According to PBEsol ΔSCF on r2SCAN+rVV10 geometries, a Cl atom (bonded to Al, and to Hf of the surface) of intact adsorbed AlMe2Cl on clean m-HfO2(-111) (adsorption density 0.76 nm⁻²) (remark: not checked against measurements) has a core-level Cl 2p3/2 binding-energy shift (relative to Cl bonded to Al in gaseous AlMe2Cl) of -1.07 eV.
According to r2SCAN ΔSCF on r2SCAN+rVV10 geometries, a Cl atom (in ClMoO2; bonded to Mo, and to Ga of the surface) of the adsorbed product of the step MoO2Cl2 → MoO2Cl* + Cl* on bare (010)-oriented β-Ga2O3 surface (adsorption density 0.73 nm⁻²) (remark: not checked against measurements; the surface is metastable, as it has a lower form; the product may have lower forms) has a Cl 2p3/2 core-level shift with respect to Mo-bound Cl in gaseous MoO2Cl2 of -1.44 eV, an initial-state contribution to the Cl 2p3/2 core-level shift relative to Cl bonded to Mo in gas-phase MoO2Cl2 of -0.22 eV and a screening term in ΔEB(Cl 2p3/2) relative to Mo-bound Cl in MoO2Cl2(g) of -1.22 eV.
At the r2SCAN ΔSCF on r2SCAN+rVV10 geometries level, a Cl atom (bonded to Ti of the surface) of reacted MoOCl4 (split into Cl3MoO (on O and Ti) and Cl (on Ti)) on bare, unpassivated (101) surface of the anatase polymorph of TiO2 (adsorption density 0.86 nm⁻²) (remark: not checked against measurements; other products may be lower) shows a Cl 2p3/2 core-level shift with respect to Mo-bound Cl in gaseous MoOCl4 of -2.63 eV, an initial-state contribution to the Cl 2p3/2 core-level shift relative to Cl bonded to Mo in gas-phase MoOCl4 of -1.50 eV and a screening term in ΔEB(Cl 2p3/2) relative to Mo-bound Cl in MoOCl4(g) of -1.13 eV.
According to r2SCAN ΔSCF on r2SCAN+rVV10 geometries, a Cl atom (bonded to 3 Ir of the surface) of reacted SiMe3Cl (split into C3H9Si (on Ir) and Cl (on Ir)) on bare Ir(111) (coverage 0.98 per nm²) (remark: not checked against measurements; other products may be lower) has a core-level Cl 2p3/2 binding-energy shift (relative to Cl bonded to Si in gaseous SiMe3Cl, after adding the adsorbate-free surface's work function) of -0.98 eV, an initial-state part of the Cl 2p3/2 shift (relative to Cl bonded to Si in gaseous SiMe3Cl, after adding the adsorbate-free surface's work function) of 2.71 eV and a final-state (screening) part of the Cl 2p3/2 shift (relative to Cl bonded to Si in gaseous SiMe3Cl, after adding the adsorbate-free surface's work function) of -3.69 eV.
At the r2SCAN ΔSCF on r2SCAN+rVV10 geometries level, a Cl atom (bonded to B; accepting 2 H bonds from O; one of 3 alike) of intact adsorbed BCl3 on hydroxylated α-Al2O3(0001) surface with 15.3 bridging OH groups per nm² (adsorption density 0.73 nm⁻²) (remark: not checked against measurements; a bond of the surface opens) shows a Cl 2p3/2 core-level shift with respect to B-bound Cl in gaseous BCl3 of -3.34 eV, an initial-state contribution to the Cl 2p3/2 core-level shift relative to Cl bonded to B in gas-phase BCl3 of -2.20 eV and a screening term in ΔEB(Cl 2p3/2) relative to B-bound Cl in BCl3(g) of -1.14 eV.
At the PBEsol ΔSCF on r2SCAN+rVV10 geometries level, a Cl atom (in Cl3HOW; bonded to W; accepting an H bond from O) of the adsorbed product of the step O-WCl4* + H2O → O-WCl3(OH)* + HCl (earlier: WCl5 binds at O-H and loses Cl as HCl) on α-cristobalite SiO2(101) with 4.9 single silanols per nm² (coverage 0.61 per nm²) (remark: not checked against measurements; the product may have lower forms) shows a Cl 2p3/2 core-level shift with respect to H-bound Cl in gaseous HCl of -2.99 eV.
At the PBEsol ΔSCF on r2SCAN+rVV10 geometries level, a Cl atom (in BCl2; bonded to B; one of 2 alike) of reacted BCl3 (split into BCl2 (on Si) and Cl (on Si)) on adsorbate-free Si(100) with buckled Si-Si dimers in a p(2×2) arrangement (adsorption density 0.85 nm⁻²) (remark: not checked against measurements; other products may be lower) shows a Cl 2p3/2 core-level shift with respect to B-bound Cl in gaseous BCl3 of -1.94 eV.
According to HSE06 ΔSCF on r2SCAN+rVV10 geometries, a Cl atom (in Cl3Zr; bonded to Zr) of the adsorbed product of the step O-H* + ZrCl4 → O-ZrCl3* + HCl on ZnO(0001) (wurtzite, hydroxylated, 5.6 bridging OH/nm²) (adsorption density 0.92 nm⁻²) (remark: not checked against measurements; the slab has an unscreened polarization field; the product may have lower forms) has a Cl 2p3/2 core-level shift with respect to Zr-bound Cl in gaseous ZrCl4 of -4.18 eV.